Calculated properties

| Compound | Symmetry | Case | Functional | Remark | Result |
|---|---|---|---|---|---|
| Hf4TiC5 (100) | I4/m, no. 87 | film thickness 3.6 Å | r²SCAN | - | electron work function 3.66 eV |
| V5Ni (010) | Cmmm, no. 65 | film thickness 18.1 Å | r²SCAN | - | density of states within about 0.2 eV of the Fermi energy 1.278 states/eV per atom |
| Si5C | P2/m, no. 10 | O at the C position (O_C), on 1 of 4 sublattice sites | GGA-PBEsol | - | density of states within about 0.4 eV of the Fermi energy 0.116 states/eV per atom |
| Hf2Ni3CuAl2 | P3m1, no. 156 | neutral Ni self-interstitial (Ni_i), 32-atom simulation cell, with respect to the elemental phases | WC | doubtful: it includes the strain energy of another functional's geometry | formation enthalpy 0.00 eV |
| HfTi3C2N2 | P4/mmm, no. 123 | Sn at the Ti position (Sn_Ti) (next to 4 C and 2 N), on 1 of 12 sublattice sites | GGA-PBEsol | - | density of states within about 0.4 eV of the Fermi energy 0.296 states/eV per atom |
| NbCo2Cu (110) | Fm-3m, no. 225 | film thickness 8.2 Å | HSE | - | electron work function 4.49 eV |
| ScSiSe3 | R-3, no. 148 | - | HSE12 | - | computed bandgap 2.33 eV |
| Co2Pd3Ni (11-20) | P3m1, no. 156 | film thickness 3.9 Å | r²SCAN | - | computed bandgap 0.00 eV |
| Ta5W4Pt | P4/mmm | - | HSE | doubtful: it includes the strain energy of another functional's geometry | formation energy -0.22 eV atom⁻¹ |
| Hf2Ge (101) | I4/mcm, no. 140 | film thickness 4.1 Å | GGA-PBEsol | - | density of states within about 0.2 eV of the Fermi energy 1.133 states/eV per atom |
| Mn6IrCo | P-6m2 | - | r²SCAN | - | density of states within about 0.4 eV of the Fermi energy 1.058 states/eV per atom |
| Sc5BiSe4 | Immm, no. 71 | neutral Sc vacancy (V_Sc) (site 3 of 3), 30-atom simulation cell, with respect to the elemental phases | r²SCAN+SOC | doubtful: it includes the strain energy of another functional's geometry | formation enthalpy 0.43 eV |
| MgHfNi4 | F-43m | neutral Ni-on-Mg antisite, 24-atom cell | r²SCAN | - | density of states within about 0.4 eV of the Fermi energy 0.733 states/eV per atom |
| CoPt5 | P-62m | (10-10) surface, 4.1 Å film | r²SCAN | - | avg. NN distance rNN 2.583 Å; z_max − z_min of the slab's atomic positions 2.572 Å; shortest interatomic contact 2.551 Å |
| Mg6Pd2Zn | P-3m1, no. 164 | Cd at the Mg position (Cd_Mg) (next to 3 Mg, 3 Pd and 1 Zn), on 1 of 24 sublattice sites | r²SCAN | - | substitution energy E_sub 0.08 eV |
| Ni3Sn2Sb2 (010) | Cm, no. 8 | film thickness 10.1 Å | HSE | - | density of states within about 0.2 eV of the Fermi energy 0.375 states/eV per atom |
| Cd2ZnSSe2 | Cmc21, no. 36 | Cu at the Zn position (Cu_Zn), on 1 of 6 sublattice sites | r²SCAN | - | net spin magnetization integrated over the cell 1 Bohr magnetons; max. atomic spin moment ms 0.340 Bohr magnetons |
| Ti7CN6 | C2/m, no. 12 | neutral N vacancy (V_N) (site 2 of 3), 42-atom simulation cell, with respect to the elemental phases | GGA-PBEsol | - | formation enthalpy 2.73 eV |
| Ca2Sc2Sb2P | I4/mmm | (100) surface, 9.7 Å film | SG4 | doubtful: it includes the strain energy of another functional's geometry | surface energy per unit area 0.68 J/m² |
| FeCo3 | P4/nmm | neutral Co vacancy (next to 9 Co and 5 Fe), 32-atom cell | r²SCAN | - | density of states within about 0.4 eV of the Fermi energy 0.716 states/eV per atom; spin polarization ratio near the Fermi energy -64.33 %; net spin magnetization integrated over the cell 66.64 Bohr magnetons; max. atomic spin moment ms 3.064 Bohr magnetons |
| H2HgNBr | Pmma, no. 51 | - | r²SCAN+D3(BJ) | - | directionally averaged hole effective mass (harmonic mean) 0.754 m0; isotropic shear modulus μ (Hill approximation) 9.51 GPa; Hill Young's modulus EH 25.99 GPa; ν (Hill average) 0.367; longitudinal sound speed in the polycrystalline material 2.749 km s⁻¹; S-wave velocity of the polycrystalline material 1.261 km s⁻¹ |
| Ta2Pt9Ag | P4/mmm, no. 123 | neutral Ta vacancy (V_Ta), 24-atom simulation cell, with respect to the elemental phases | HSE | doubtful: it includes the strain energy of another functional's geometry | formation enthalpy 4.58 eV |
| PtCd4 | I4/m | - | PET-OMat-S (machine-learned potential) | - | mean atomic volume 19.8 Å³/atom |
| MgSc2MnO6 | R-3 | - | GGA-PBEsol | - | softest optical mode frequency at q = 0 (negative if unstable) 223.6 cm^-1 |
| K2CdSiTe4 | - | slab cut parallel to the (100) plane, slab thickness of about 13 Å, indexed in the ordered cell, Te atoms nearest the surface replaced with Se | GGA-PBEsol | - | ionization energy 5.21 eV |
| In5AlN3As3 | P31m, no. 157 | - | PET-OMAD-S (machine-learned potential) | - | bulk elastic modulus 76 GPa |
| Pb4GeTe5 | I4 | (110) surface, 21.3 Å film | HSE | - | avg. NN distance rNN 3.000 Å; z_max − z_min of the slab's atomic positions 19.79 Å; shortest interatomic contact 2.767 Å |
| Cs2ThI6 (10-10) | P-3m1, no. 164 | film thickness 7.2 Å | HSE | - | EA 2.10 eV |
| TiTa5 | P21/m, no. 11 | - | PET-MAD-S 1.6 (machine-learned potential) | - | formation energy 0.02 eV atom⁻¹ |
| Sc4PdAg3 | P4/mmm, no. 123 | - | PET-OMat-S (machine-learned potential) | - | mean atomic volume 19.8 Å³/atom |
| HfTi2Si2 (100) | P4/mbm, no. 127 | film thickness 10.3 Å | GGA-PBEsol | - | electron work function 3.95 eV |
| EuIn2Ir4Ge4 (001) | I-42m, no. 121 | film thickness 8.7 Å | HSE | - | electron work function 4.95 eV |